With HSE, we obtain for chalcopyrite CdSiAs2 (space group I-42d) a ΔE_f of -0.19 eV atom⁻¹. When it is measured, the formation enthalpy is -74.5 kJ/mol, or -0.193 eV/atom.
Calculations on Zn₃Ni₂Ge (space group Fd3̄m) with r2SCAN+rVV10 yield a ΔE_f of -0.22 eV atom⁻¹.
With r²SCAN, we obtain for AlOs₂Si (space group Fm3̄m) a ΔE_f of -0.44 eV atom⁻¹.
With r²SCAN, we obtain for InAu₄Ag₄ (space group C2/m) a ΔE_f of -0.08 eV atom⁻¹.
Calculations on Ir₂CsB₂ (space group I4/mmm) with r²SCAN yield a ΔE_f of -0.30 eV atom⁻¹.
Calculations on Zn₃As₂S₂ (space group C222) with r2SCAN+rVV10 yield a ΔE_f of -0.56 eV atom⁻¹.
Calculations on HfPb₂O₆ (space group Pbcn) with r2SCAN+rVV10 yield a ΔE_f of -1.96 eV atom⁻¹.
With r²SCAN, we obtain for Al₄Nb₄Si₇C₁₄ (space group P3m1) a ΔE_f of -0.32 eV atom⁻¹.
Calculations on AgRhS2 (space group R-3m) with r2SCAN+rVV10 yield a ΔE_f of -0.45 eV atom⁻¹.
With r²SCAN, we obtain for Nb₈RuO₉ (space group Pmmm) (without spin polarization) a ΔE_f of -2.06 eV atom⁻¹.
With r2SCAN+rVV10, we obtain for CuLaTe₂ (space group Pnma) a ΔE_f of -1.11 eV atom⁻¹.
Calculations on Fe₄Mn₃Zn₄O₁₆ (space group Cm) with r2SCAN+U yield a ΔE_f of -1.73 eV atom⁻¹.
With HSE, we obtain for InBiO₂F₂ (space group P2₁/c) a ΔE_f of -1.91 eV atom⁻¹.
Calculations on Bi₂OSe₂ (space group P4/nmm) with HSE06+D3 yield a ΔE_f of -0.68 eV atom⁻¹.
With r²SCAN, we obtain for MoTa₆N₇ (space group P6̄2m) a ΔE_f of -1.23 eV atom⁻¹.
Calculations on WNb₂₀O₅₃ (space group P4/m) with r²SCAN yield a ΔE_f of -2.77 eV atom⁻¹.
With r2SCAN+rVV10, we obtain for Cd₈K₁₆Te₁₅ (space group P1) a ΔE_f of -0.99 eV atom⁻¹.
With r²SCAN, we obtain for Ti₃K₅ON₅ (space group Ima2) a ΔE_f of -1.19 eV atom⁻¹.
With r2SCAN+rVV10, we obtain for GaAl2As3 (space group Cc) a ΔE_f of -0.55 eV atom⁻¹.
With r²SCAN, we obtain for Ni₄TiGeRe₄Te₂O₂₈ (space group P312) a ΔE_f of -1.61 eV atom⁻¹.
Calculations on Sb2O5 (space group C2/m) with HSE yield a ΔE_f of -1.23 eV atom⁻¹. Experiment gives Sb2O5 (C2/c) a formation enthalpy of -971.9 kJ/mol (298 K).
Calculations on TlCdO₃H₂F (space group P2₁) with HSE06+D3 yield a ΔE_f of -1.21 eV atom⁻¹.
Calculations on TlFe7Mo12O48 (space group P1) with r2SCAN+U yield a ΔE_f of -1.82 eV atom⁻¹.
Calculations on GeSi4 (space group P41212) with r2SCAN+rVV10 yield a ΔE_f of 0.05 eV atom⁻¹.